Calculated properties

## monoclinic Na6ZnSn2 [#12]
DFT (LDA) results
density of states within about 0.4 eV of the Fermi energy: 0.167 states/eV per atom

## In2Ga2AlP5 [Cm], neutral P-on-Ga antisite (site 1 of 2), 30-atom cell
DFT-PBEsol results
avg. 1NN radial relaxation around the defect (+ outward, − inward): 0.034 Å
largest displacement of a host atom: 0.138 Å

## rhombohedral YAlO3 [#155]
RPBE results
remark: doubtful
harmonic mean of the directional hole effective masses: 1.750 m₀

## monoclinic Hf2TiN3 [#12], N-site C (C_N) (site 2 of 2), substituted fraction x = 1/15
DFT-PBEsol results
density of states within about 0.4 eV of the Fermi energy: 0.362 states/eV per atom

## orthorhombic Au3In [#69]
PBE+D3(BJ) results
calculated band gap Eg: 0.0 eV

## trigonal Al3PAs2 [#156], Al-site Ti (Ti_Al) (site 2 of 6), substituted fraction x = 1/18
DFT (LDA) results
length of lattice vector a: 3.944 Å
lattice parameter c: 19.39 Å
average distance from the dopant site to its 4 nearest neighbors: 2.455 Å
volume change per atom: 0.365 %

## Hf6Ni16Ge7 [Fm-3m], In substituting for Ge (site 2 of 2), 1 in 7
DFT-PBE results
remark: doubtful: it includes the strain energy of another functional's geometry
substitution energy: 1.4 eV

## trigonal Zr2TaC3 [#164]
PET-OMat-S (machine-learned potential) results
ΔEf: -0.9 eV atom⁻¹

## ZnO, neutral interstitial Li (Li_i), Zn-rich environment, 36 atoms per supercell
PET-OMat-S+D3(BJ) (machine-learned potential) results
E_f: -0.2 eV

## zinc-blende SiGe (110), H-capped slab of thickness 5.9 Å
DFT-PBEsol results
ionisation energy: 4.7 eV

## monoclinic SnSi4Ge5 [#8], Si-site Ga (Ga_Si) (site 4 of 4), substituted fraction x = 1/12
DFT (LDA) results
remark: doubtful: it includes the strain energy of another functional's geometry
substitution energy: 0.0 eV

## tetragonal ZnCdO2 [#115]
revPBE results
remark: doubtful: the cell and its end members may not have kept one structure
ZnO–CdO mixing energy (F-43m endmembers as reference): 22.70 meV atom⁻¹

## monoclinic Sc2TiSiO7 [#8]
DFT-PBE results
remark: doubtful
me*: 3.31 m₀

## TiMoS2Te2 [P-6m2]
rev-vdW-DF2 results
remark: doubtful
density of states within about 0.4 eV of the Fermi energy: 0.588 states/eV per atom

## Ge4H, two-dimensional structure, Cl substituted for the outermost H atoms
LAK results
calculated band gap Eg: 0.8 eV

## tetragonal TiMoN (100) [#119], thickness t = 6.3 Å
optB88-vdW results
electron work function: 3.9 eV

## Ag3CuI4 [P-43m]
B3LYP results
calculated band gap Eg: 2.7 eV

## wurtzite ZnTe, Te-site Br (Br_Te), substituted fraction x = 1/18
DFT-PBEsol results
length of lattice vector a: 4.293 Å
lattice parameter c: 6.998 Å
average distance from the dopant site to its 4 nearest neighbors: 2.719 Å
volume change per atom: 0.641 %

## rhombohedral Mg4Ti2SiGeO12 [#146]
DFT-PBE results
me*: 1.51 m₀

## rhombohedral InGaAsSb (11-20) [#160], thickness t = 8.8 Å
DFT-PBE results
average nearest-neighbor distance: 2.603 Å
distance between the top and bottom atomic planes of the slab: 7.751 Å
shortest interatomic distance: 2.503 Å

## orthorhombic Ta2NiSe5
vdW-DF results
density of states within about 0.4 eV of the Fermi energy: 0.253 states/eV per atom

## triclinic Te8I [#1], pair in the close arrangement
rev-vdW-DF2 results
d_min(I–I): 3.620 Å

## triclinic Na8SnGeO6 [#1]
DFT-PBEsol results
harmonic mean of the directional hole effective masses: 1.956 m₀
Na4SnO3–Na4GeO3 mixing energy (P1 endmembers as reference): 1.557 meV atom⁻¹

## hexagonal WMo3N4 (11-20) [#187], thickness t = 5.7 Å
DFT-PBEsol results
density of states within about 0.2 eV of the Fermi energy: 0.568 states/eV per atom